Calculated properties

- WAgCa2O6 (P21/c, #14): DFT (r2SCAN) (remark: elastically unstable) C44 68.0 GPa, C55 56.0 GPa, C66 -66.3 GPa, C15 3.2 GPa, C25 -5.4 GPa, C35 28.6 GPa
- Au2Pd4Ti (C2/m, #12): DFT (r2SCAN) C44 78.7 GPa, C55 46.5 GPa, C66 75.4 GPa, C15 -11.5 GPa, C25 -3.8 GPa, C35 13.6 GPa
- Mg4Ba3Si4 (Immm, #71): DFT (r2SCAN) C44 34.7 GPa, C55 36.9 GPa, C66 31.6 GPa
- Mg4Pt2In3 (C2/m): DFT (r2SCAN) C46 -9.9 GPa